Calculated properties

gaseous Pd(OH)2 (name: dihydroxopalladium) was studied in PBE0-D3(BJ)//ωB97X-D3(BJ) (remark: not checked against measurements), where its VIE equals 9.86 eV, its adiabatic ionisation energy equals 9.56 eV, its EA_vert equals 2.11 eV, its EA_adiab equals 2.29 eV and its VDE of the anion equals 2.44 eV.

A surface O atom (bonded to 2 Si; 1.4 Å below the surface's top heavy atom; one of 4 alike) of α-cristobalite SiO2(101) with 4.9 NH2 per nm² was studied in PBEsol ΔSCF on r2SCAN+rVV10 geometries (remark: its lab check passed, but had no case like this; one of several forms of this termination; the surface is metastable, as it has a lower form), where its O 1s XPS binding energy on the vacuum scale with single-line experimental calibration equals 536.56 eV and its O 1s binding energy shift relative to the substrate peak equals 0.21 eV.

Within GGA-PBEsol, Cu at the coincidence interface between Ru(0001) and β-Si3N4(0001) (one solute atom per 1.58 nm², matched at 25:3 surface cells, rotated by 30°, Si3N4 strained by 2.6% and 2.6%) (remark: the same calculation in r2SCAN missed its lab check; an idealized interface, with no sites tried inside the Si3N4; includes a transfer of charge that parted faces wouldn't have) is found to have a Δ(2γ_int) per solute atom in the Rice-Wang model, solute on the Si3N4 fracture surface (negative = embrittling) of 0.69 eV.

gaseous SiH3(NMe2) (name: (dimethylamino)silane) was studied in ωB97M-V//ωB97X-D3(BJ) (remark: not checked against measurements), where its VIE equals 8.55 eV and its adiabatic ionisation energy equals 8.07 eV.

Within detailed balance with unit sticking on RPBE//rev-vdW-DF2, atomic Cl adsorbed on Ru(0001) (remark: the same calculation in rev-vdW-DF2 missed its lab check on binding energies) is found to have a log10 of the thermal desorption rate constant k_des in s⁻¹ at 200 °C of -21.2, a log10 of the thermal desorption rate constant k_des in s⁻¹ at 300 °C of -15.0 and a log10 of the thermal desorption rate constant k_des in s⁻¹ at 400 °C of -10.6.

A Zn atom (bonded to 5 O; 3.42 Å from the defect) at an O vacancy (charge 0; the missing O was bonded to 1 In and 2 Zn; nearest metals Zn at 1.9 Å, In at 1.9 Å, Zn at 2.3 Å, Ga at 2.8 Å and Ga at 3.0 Å) in amorphous InGaZnO4 was studied in HSE06 on r2SCAN geometries (remark: such values missed their lab check; a learned potential made the glass; the sign means little, as η is near 1), where its ⁶⁷Zn quadrupolar coupling constant C_Q equals -24.9 MHz.

Within PBE0-D3(BJ)//ωB97X-D3(BJ), gaseous MgF (name: magnesium monofluoride) (remark: not checked against measurements) is found to have a VIE of 8.03 eV, an adiabatic ionisation energy of 7.97 eV, an EA_vert of 1.28 eV, an EA_adiab of 1.32 eV and a VDE of the anion of 1.37 eV.

Within one-shot HSE06 on r2SCAN+rVV10 orbitals and geometries, a Pca2_1 Hf0.5Zr0.5O2 (110) slab in vacuum (8 cation layers) (polar axis c, Hf and Zr in alternate planes, with 1 H2O taken up on each face per 37 Å² cell) (remark: not checked against measurements; sensitive to the arrangement of H) is found to have a ΔIP vs. bare film (bulk VBM reference, mean of both surfaces) of 0.27 eV.

Within r2SCAN+rVV10, a neutral S atom on P's site in (2×4) mixed-dimer phase of the bare InP(001) surface (2.77 nm² cell) (remark: includes a rearrangement of the surface) is found to have a mean length of the S atom's bonds to the host (in the fifth atomic layer) of 2.62 Å.

Within HSE06 hybrid DFT, substitutional Pd in diamond cubic Si [Fd-3m, no. 227] (in its lowest form at each charge) (remark: the spin is unsure) is found to have a min eig(Pij), elastic dipole tensor, q = -1, EF − E_VBM = 0 (positive for expansion) of -8.4 eV, an intermediate principal component of the defect elastic dipole in charge state -1, Fermi energy at the valence-band maximum, positive for a defect that expands the host of -2.5 eV and a P_max(q = -1, EF = E_VBM), largest eigenvalue of the elastic dipole tensor (positive = expansion) of 7.1 eV.

Within DLPNO-CCSD(T)/CBS//B3LYP-D4 plus ωB97M-V/SMD solvation, the aqueous cleavage of the Si-O bond of Si(OH)2F-OSiH3 (a cluster model of SiO2) by acid hydrolysis with H3O⁺ (1 further explicit water, etchant at 1 mol/L, associative path) (remark: this method missed its lab check; a structure keeps a stray imaginary mode; with so few waters the separated reactants lie too high, so the etchant seems too reactive) is found to have a Gibbs free energy of activation ΔG‡ at 25 °C for the greatest climb from the reactants or any previously reached minimum of 86.0 kJ mol⁻¹ and a log₁₀(k_TST/s⁻¹) per bond (25 °C, [etchant] = 1 M) of -2.3.

An O atom (neighbours Ga at 1.89 Å (which has 4 O), Ga at 1.94 Å (4 O), In at 2.18 Å (5 O), Zn at 2.28 Å (4 O); 2.11 Å from the defect) at an O vacancy (charge +1; the missing O was bonded to 1 In, 1 Ga and 1 Zn; nearest metals Zn at 1.7 Å, Ga at 1.9 Å, In at 2.6 Å, Ga at 3.0 Å and Ga at 3.0 Å) in amorphous In-Ga-Zn oxide (In:Ga:Zn = 1:3:2) was studied in HSE06 on r2SCAN geometries (remark: a learned potential made the glass; this form is never the stable one in HSE06), where its Ns↑ − Ns↓ in the atom's PAW sphere equals 0.008 electrons and its p-orbital spin population in the atom's PAW sphere equals 0.036 electrons.

Within r2SCAN meta-GGA, an In atom (neighbours O at 2.07, 2.11, 2.15 and 2.22 Å; nearest metal In at 3.12 Å; 2.15 Å from the defect) with the most spin in its sphere at an O vacancy (charge +1; the missing O was bonded to 2 In and 2 Zn; nearest metals In at 2.1 Å, Zn at 2.2 Å, In at 2.3 Å, Zn at 2.5 Å and Zn at 3.5 Å) in amorphous In-Ga-Zn-O (In:Ga:Zn = 2:1:1) (remark: not checked against measurements; a learned potential made the glass; it may ionize in a larger cell; this method's Ga and In couplings were 30 to 70% too small in two measured radicals; the isotropic part lacks core polarization; this form is never the stable one in HSE06) is found to have a ¹¹⁵In isotropic hyperfine coupling constant of 1728 MHz, an A_min(¹¹⁵In) (hyperfine principal value of smallest magnitude) of 1684 MHz, an intermediate-magnitude principal value of the ¹¹⁵In hyperfine tensor of 1689 MHz and a principal value of A(¹¹⁵In) with the largest magnitude of 1813 MHz.

Within CCSD(T)//PBE0-D3(BJ), the gas-phase reaction Ir(C2H4)2Cp → Ir(C2H4)Cp + C2H4 (remark: not checked against measurements) is found to have a reaction enthalpy ΔrH at T = 298 K of 205.6 kJ mol⁻¹.

Within HISS + transition-state theory with a kT/h prefactor, a Ga dangling bond back-bonded to three N atoms near the interface of SiO2 on the polar faces of GaN (0.7 Å into the GaN from interface 1, the Ga face, (0001), of GaN against SiO2, total charge 0, reaction: Ga-H → bare Ga + H on a nearby anion) (remark: one path at one site in one model; not checked against measurements) is found to have a log10 kf (kf in s⁻¹, ZPE-corrected) at 125 °C of -10.2 and a log10 kf (kf in s⁻¹, ZPE-corrected) at 400 °C of -0.5.

Within r2SCAN with semicore states, an O atom (bonded to 1 In and 3 Zn at 1.94 to 2.20 Å) in amorphous In-Zn oxide (In:Zn = 1:5) (defect-free, quenched sample 2) (remark: such values missed their lab check; a learned potential made the glass; the sign means little, as η is near 1) is found to have a ¹⁷O quadrupolar coupling constant C_Q of 1.79 MHz.

Within HSE06 ΔSCF on r2SCAN+rVV10 geometries, a surface Zr atom (bonded to 6 O, and to S of the adsorbate; 1.2 Å below the adsorbate-free surface's top heavy atom) beside reacted MeSH (split into CH3S (on Zr) and H (on O)) on surface-hydroxylated m-ZrO2(-111) (4.5 OH_br/nm²) (coverage 0.75 per nm²) (remark: its lab check passed, but had no case like this; its calibration, in a metal, may not carry over; other products may be lower; less sure for a transition metal in a compound) is found to have an EB(Zr 3d5/2) (adsorbate-free surface E_vac = 0, calibrated to one experimental line) of 186.06 eV.

Within r2SCAN-D4/SMD//B3LYP-D4 with 12 explicit outer waters, the equilibrium in water between reactants [VO2(OH)2]⁻ + C3H4O4 and products [VO2(C3H2O4)(H2O)]⁻ + H2O (ligand, in any protonation state: malonate) (remark: not checked against measurements, and ωB97M-V/SMD's mean absolute error on binding constants is 1.8 log units) is found to have a decadic logarithm of Keq at 25 °C of 1.3.

the reaction Zn(C2H5)Cl* → Zn(C2H5)* + Cl* on Ir(111) was studied in harmonic transition-state theory on rev-vdW-DF2 (remark: this method missed its lab check on barriers), where its log10 of the reverse rate coefficient in s⁻¹ per surface site at 300 °C, for unit coverages of the reacting species equals 10.6 and its base-10 logarithm of the reactive sticking coefficient at 300 °C equals 0.0.

the F_O defect in a-In-Ga-Zn-O with a cation ratio of In:Ga:Zn = 3:2:1 (at an O site originally bonded to Ga at 1.85 Å, Ga at 1.97 Å, In at 2.25 Å, In at 2.63 Å) was studied in r2SCAN meta-GGA (remark: a learned potential made the glass; not checked against measurements; one site in one model; in a larger cell the conduction band may take its electrons), where its (-1/+1) transition level below the conduction band equals -0.78 eV.

Within r2SCAN meta-GGA, off-center Cl on Al's site in Al2 Ti1 [#65] (the 4j Al site, with the a axis shorter than b) (remark: not checked against measurements) is found to have a relative formation energy of Cl (most stable site = 0) under extreme Al-rich conditions, at which a native defect forms at no energy cost of 1.75 eV, a relative formation energy of Cl (most stable site = 0) under extreme Ti-rich conditions, at which a native defect forms at no energy cost of 0.01 eV and a relative formation energy of Cl (most stable site = 0) at chemical potentials midway between the two limits of 0.60 eV.

the gas-phase silylation MoOF4 + Si2H6 → MoO(SiH3)F3 + SiH3F was studied in ωB97M-V//ωB97X-D3(BJ) (remark: not checked against measurements), where its enthalpy change of the reaction at 298 K equals -42.8 kJ mol⁻¹, its free enthalpy of reaction ΔrG at 100 °C and 1 bar equals -49.0 kJ mol⁻¹, its free enthalpy of reaction ΔrG at 200 °C and 1 bar equals -50.4 kJ mol⁻¹, its free enthalpy of reaction ΔrG at 300 °C and 1 bar equals -51.6 kJ mol⁻¹ and its free enthalpy of reaction ΔrG at 400 °C and 1 bar equals -52.8 kJ mol⁻¹.

Within ωB97M-V//ωB97X-D3(BJ), the gas-phase dissociative ionization e⁻ + Zr(NH2)4 → Zr(NH2)3 + NH2⁺ + 2 e⁻ (remark: not checked against measurements) is found to have a thermodynamic threshold (T = 0 K) of 15.38 eV.

Within TASK, missing N atom near the interface of an Al2O3 film on GaN(0001) (1.5 Å into the GaN from interface 1, the Ga face, (0001), of GaN against Al2O3) (remark: one site in one model; shallow levels aren't counted; the defect moves or rebonds away from this site; includes a wider rearrangement of the stack) is found to have a q(EF = E_VBM), GaN of 3 e and a stable charge q at the GaN conduction-band edge Fermi level position of -1 e.

Within HSE06 ΔSCF on r2SCAN+rVV10 geometries, a Si atom (in C4H12NSi; bonded to 2 H and N, and to O of the surface) of the adsorbed product of the step O-H* + SiH2(NHtBu)2 → O-SiH2(NHtBu)* + tBuNH2 on hydroxylated alpha-phase Al2O3 (0001) with 15.3 × 10¹⁴ bridging OH groups per cm² (coverage 0.73 per nm²) (remark: its lab check passed, but had no case like this; the product may have lower forms) is found to have an EB(Si 2p3/2) (adsorbate-free surface E_vac = 0, calibrated to one experimental line) of 105.59 eV.

Within HSE06 hybrid DFT, V_O with added F near the a-SiO2/a-InGaZnO4 interface (0.3 Å into the amorphous SiO2 from interface 1) (remark: one site in one model; a nearby site is lower; a lower state of another sort isn't counted; not checked against measurements) is found to have an E_bind (> 0 if bound) relative to interstitial F 3.8 Å into amorphous SiO2, EF at mid-gap (a-InGaZnO4) of 3.34 eV and a binding energy versus interstitial F 3.8 Å into amorphous SiO2, positive if bound, n-type limit with EF at the a-InGaZnO4 CBM of 3.34 eV.

Within r2SCAN meta-GGA, a Zn atom (bonded to 4 O; 3.30 Å from the defect) at an O vacancy (charge 0; the missing O was bonded to 1 In and 2 Ga; nearest metals Ga at 1.6 Å, Ga at 1.6 Å, In at 2.7 Å, Ga at 3.2 Å and Zn at 3.3 Å) in amorphous In-Ga-Zn-O (In:Ga:Zn = 2:1:2) (remark: such values missed their lab check; a learned potential made the glass; the sign means little, as η is near 1) is found to have a ⁶⁷Zn quadrupolar coupling constant C_Q of -18.1 MHz and an asymmetry ηQ of the quadrupole coupling tensor of 0.95.

Within detailed balance with unit sticking on optB88-vdW//rev-vdW-DF2, SiI3CH3 adsorbed on Si-terminated t-WSi2(112) (remark: the same calculation in rev-vdW-DF2 missed its lab check on binding energies) is found to have a log10 of the thermal desorption rate constant k_des in s⁻¹ at 200 °C of 8.5, a log10 of the thermal desorption rate constant k_des in s⁻¹ at 300 °C of 10.0 and a log10 of the thermal desorption rate constant k_des in s⁻¹ at 400 °C of 11.0.

ZrOs2 [P63/mmc] (r2SCAN structure) was studied in r2SCAN + Boltzmann transport with a constant mean free path (remark: this method missed its lab check; the bands' parts of the mean Hall coefficient nearly cancel, so unequal scattering could change even its sign), where its apparent carrier concentration from the magnitude of the mean Hall coefficient at 295 K equals 4.02 ×10²² cm⁻³ and its Hall mobility at 295 K divided by the mean free path in nm equals 0.975 cm2/V·s.

Within r2SCAN+rVV10 with HSE06 band edges, Cd-site Na in hexagonal CdSe (in the growth that favours it most, with chemical potentials relative to the elements of -1.98 eV for Na and -1.42 eV for Cd) (remark: not checked against measurements) is found to have a formation energy (charge +1, Fermi level at VBM) of 1.64 eV, a formation energy (charge -1, Fermi level at VBM) of 1.54 eV and a ΔHf (EF = E_VBM + Eg/2) of 0.75 eV.

Within r2SCAN+rVV10, one N2 molecule in non-crystalline HfSiO4 (at one cell's lowest site, centred 2.59 Å from the nearest atom of the undisturbed glass, closest contact N to O 2.65 Å, at rest) (remark: a learned potential made the glass) is found to have a total Bader charge of the molecule of -0.02 e, a molecular bond length of 1.111 Å, a max. glass-atom displacement of 0.14 Å and a strain energy E_strain of the host glass of 0.05 eV.

Within BEEF-vdW on rescaled rev-vdW-DF2 geometries, Co in place of one Al atom 4.7 Å below the Al(111) surface (remark: the same calculation in rev-vdW-DF2 missed its lab check on pure metals; a lower magnetic state may have been missed) is found to have an energy change on replacing one Al with Co (solid Al and ferromagnetic solid Co reservoirs) of -0.62 eV.